Computed values

Task: estimate the r2SCAN result for hexagonal TaMnB$_{4}$ in P6/mmm, #191.
Answer: electronic density of states near the Fermi level (within about 0.4 eV) 0.267 states/eV per atom and largest on-site spin moment 2.907 μB

Q: What does HSE06 give for orthorhombic Sc$_{4}$Ga$_{3}$Ge in Pmm2, #25?
A: The electronic density of states near the Fermi level (within about 0.4 eV) is 0.543 states/eV per atom.

Q: What does HSE12s give for In substituting for Ti in ZrTi2Te6 in P-31m (1 in 6)?
A: The electronic density of states near the Fermi level (within about 0.4 eV) is 0.210 states/eV per atom.

Task: estimate the SG4 result for orthorhombic Cu$_{4}$InSn$_{2}$Bi in Pmm2, #25.
Answer: electronic density of states near the Fermi level (within about 0.4 eV) 0.331 states/eV per atom and enthalpy of mixing ΔH$_{mix}$ from the Pmm2 end members Cu$_{4}$Sn$_{3}$Bi and Cu$_{4}$In$_{3}$Bi -10.01 meV atom⁻¹

Task: estimate the SG4 result for a $\mathrm{Mg_{Rh}}$ center in tetragonal Ti$_{2}$Rh in I4/mmm, #139 (1 in 9).
Answer: electronic density of states near the Fermi level (within about 0.4 eV) 0.672 states/eV per atom

Q: What does r2SCAN give for Cr substituting for Nb in WC-type NbN in P-6m2 (1 in 18)?
A: The electronic density of states near the Fermi level (within about 0.4 eV) is 0.114 states/eV per atom.

Task: estimate the HSE06 result for a $\mathrm{Fe_{Ni}}$ center (10-fold site) in hexagonal LaZrNi$_{4}$Ga$_{2}$ in P-6m2, #187 (25% Fe).
Answer: electronic density of states near the Fermi level (within about 0.4 eV) 0.418 states/eV per atom, DOS spin polarization near E$_{F}$ 12.38 %, total spin magnetic moment of the cell 3.773 μB and largest on-site spin moment 3.307 μB

Task: estimate the HSE06 result for tetragonal Mn2FeRuNi2Ga2 in P-4m2, #115.
Answer: electronic density of states near the Fermi level (within about 0.4 eV) 0.198 states/eV per atom, DOS spin polarization near E$_{F}$ 49.68 % and largest on-site spin moment 4.065 μB

Q: What does PBEsol give for a $\mathrm{P_{S}}$ center (4-fold site) in monoclinic TiVS$_{3}$ in P2$_{1}$/m, #11 (1 in 18) (remark: doubtful: it relaxed to a cell whose proportions differ from the given one's by over 8%)?
A: The electronic density of states near the Fermi level (within about 0.4 eV) is 0.594 states/eV per atom.

Task: estimate the MS1 result for a $\mathrm{In_{i}}^{0}$ center in monoclinic Zr$_{2}$InS$_{4}$ in P2/m, #10 (28-atom cell).
Answer: electronic density of states near the Fermi level (within about 0.4 eV) 0.345 states/eV per atom

Task: estimate the HSE06 result for orthorhombic Rh$_{3}$AuZn$_{4}$ in Pmmm, #47.
Answer: electronic density of states near the Fermi level (within about 0.4 eV) 0.240 states/eV per atom

Q: What does BEEF-vdW give for Fe substituting for Mo (next to 6 Mo, 4 Nb and 4 Ti) in Ti2NbMo3 in C2 (1 in 12)?
A: The electronic density of states near the Fermi level (within about 0.4 eV) is 0.956 states/eV per atom.

Task: estimate the r2SCAN result for tetragonal La$_{8}$SiSb$_{5}$ in I-4, #82.
Answer: electronic density of states near the Fermi level (within about 0.4 eV) 0.876 states/eV per atom

Task: estimate the r2SCAN result for Mg5Zn in R32 (remark: doubtful).
Answer: electronic density of states near the Fermi level (within about 0.4 eV) 0.303 states/eV per atom

Q: What does r2SCAN give for a $\mathrm{V_{Pd}}^{0}$ center (site 2 of 5) in tetragonal Pd$_{14}$InSb in P4/mmm, #123 (32-atom cell) (remark: doubtful: the average over energy may be far from the value at the Fermi level itself, and can even change the other way)?
A: The electronic density of states near the Fermi level (within about 0.4 eV) is 1.003 states/eV per atom.

Task: estimate the r2SCAN result for a $\mathrm{Pd_{Hf}}^{0}$ center in cubic HfFe$_{4}$Pd in F-43m, #216 (24-atom cell).
Answer: electronic density of states near the Fermi level (within about 0.4 eV) 0.676 states/eV per atom, DOS spin polarization near E$_{F}$ -53.91 %, total spin magnetic moment of the cell 41.3 μB and largest on-site spin moment 2.764 μB